Computed values

According to ωB97M-V/SMD//B3LYP-D4, the aqueous cleavage of the Si-Si bond of Si(OH)3-SiH2CH3 (a cluster model of carbon-doped silicon) by OH⁻ (3 further explicit waters, etchant at 1 mol/L, associative path) (remark: this method missed its lab check; B3LYP-D4 and ωB97M-V disagree, so the saddle may be misplaced) has a Gibbs energy barrier at 25 °C (largest rise from the reactants or any minimum reached first) of 47.2 kJ/mol, a log10 of the Eyring rate per bond in s⁻¹ (25 °C, 1 mol/L of etchant) of 4.5 and a log10 of the second-order Eyring rate constant per bond in L mol⁻¹ s⁻¹ (25 °C, dilute limit) of 6.1.

At the transition-state theory on optB88-vdW//r2SCAN+rVV10 level, the reaction [C4H9S]* + Mo(PhEt)2 → [C4H9S]Mo(PhEt)* + PhEt (Mo(PhEt)2 = bis(ethylbenzene)molybdenum) at a full inhibitor layer of butanethiol (bound by BuSH → C4H9S* + ½ H2; 5.6 per nm²), less one molecule per cell, on pristine (100) surface of TiN (in-plane cell area 1.78 nm², pressure of the gas 10 Pa) (remark: not checked against measurements; a structure isn't fully relaxed; from a constrained structure, not a true saddle; the reference layer relaxed to a lower form; with estimated vibrations) shows a log10 of the reaction probability per collision (250 °C) of -30.9.

According to DD-PBE0 on HSE06 geometries, the complex formed by Al replacing Si and the Cu interstitial (Al_Si–Cu_i) in alpha-quartz SiO2 (charge +1, spin 1/2, about C1 symmetry, nucleus: Al with 4 O at 1.67 to 1.81 Å, part of the defect, 2.73 Å from the atom with the most spin) (remark: the isotropic part lacks core polarization) has an isotropic ²⁷Al hyperfine coupling a of -3.50 MHz and an axial ²⁷Al hyperfine coupling b (A∥ = a + 2b) of 0.87 MHz.

At the LAK on r2SCAN geometries level, a Zn atom (bonded to 5 O at 2.03 to 2.24 Å) in amorphous In-Zn oxide (In:Zn = 1:3) (defect-free, quenched sample 3) (remark: such values missed their lab check; a learned potential made the glass) shows a quadrupole coupling C_Q of ⁶⁷Zn of 18.3 MHz.

At the scalar-relativistic LDA level, the isolated neutral Se–Re diatomic system (lowest-energy state found, separate α and β spatial orbitals) (remark: unlike r2SCAN's) shows a net number of unpaired spins (0.4 Å apart) of 1, a net number of unpaired spins (1.8 Å apart) of 1, a net number of unpaired spins (2 Å apart) of 3 and a net number of unpaired spins (2.2 Å apart) of 3.

At the r2SCAN+rVV10//rev-vdW-DF2 level, the CH3C(CH)O* fragmentation step giving CH3CO* + CH* on an Ir(211) slab (remark: not checked against measurements) shows a reaction energy (each species adsorbed separately) of -0.59 eV.

At the CCSD(T)//ωB97X-D3(BJ) level, the gas-phase ion-pair formation e⁻ + InMe2(OH) → InMe2⁺ + OH⁻ + e⁻ (remark: not checked against measurements) shows a thermochemical threshold energy at 0 K of 8.12 eV.

According to LAK on r2SCAN geometries, an O atom (neighbours In at 2.03 Å (which has 5 O), In at 2.06 Å (4 O), Zn at 2.06 Å (5 O); 3.49 Å from the defect) at an O vacancy holding one H (charge 0; as H on metal; the missing O was bonded to 1 In and 2 Zn; nearest metals Zn at 1.8 Å, Zn at 2.2 Å, Zn at 2.8 Å, In at 3.0 Å and Zn at 3.3 Å) in amorphous indium gallium zinc oxide with an atomic ratio of In:Ga:Zn = 1:1:2 (remark: a learned potential made the glass; it may ionize in a larger cell; this form is never the stable one in HSE06) has a net s spin on the atom (in its PAW sphere) of 0.008 electrons and a net p spin on the atom (in its PAW sphere) of 0.087 electrons.

At the transition-state theory on r2SCAN-D4//PBE0-D3(BJ) level, the gas-phase reaction AlH3 → AlH + H2 (remark: not checked against measurements) shows a log10 of the high-pressure rate constant in s⁻¹ (200 °C) of -13.3, a log10 of the high-pressure rate constant in s⁻¹ (300 °C) of -8.4 and a log10 of the high-pressure rate constant in s⁻¹ (400 °C) of -5.0.

According to r2SCAN meta-GGA, cubic ZrC(100) [Fm-3m] (optimized 1×1 slab, 16.5 Å thick, cut between layers with spacing d = 2.36 Å, Zr + C termination at both top and bottom) has a work function of 4.10 eV. Experimentally, ZrC (Fm-3m) has a work function of 3.8 eV.

According to r2SCAN-D4/SMD//B3LYP-D4, aqueous Si–O hydrolysis (cluster: Si(OH)3-OSi(OH)F2, model for: SiO2, reagent: H2O, assisting species: H3PO4) (with 3 extra explicit water molecules and 1 M etchant, via an associative route) (remark: this method missed its lab check; the change with temperature is unreliable) has a log10 of the Eyring rate per bond in s⁻¹ (80 °C, 1 mol/L of etchant) of 1.8 and a log10 of the Eyring rate per bond in s⁻¹ (160 °C, 1 mol/L of etchant) of 1.8.

At the scalar-relativistic ωB97M-V level, the isolated neutral Be–Fe diatomic system (ΔE = E_pair − ΣE_atom, lowest electronic state identified) (remark: not checked against measurements) shows an interaction energy (0.8 Å apart) of 45.34 eV, an interaction energy (0.9 Å apart) of 26.97 eV, an interaction energy (1 Å apart) of 16.72 eV, an interaction energy (1.1 Å apart) of 10.85 eV, an interaction energy (1.2 Å apart) of 6.952 eV and an interaction energy (1.3 Å apart) of 4.421 eV.